Simulation summary

The (211) surface of ScWOs (space group Imma) was studied in r2SCAN, where its work function φ equals 4.00 eV.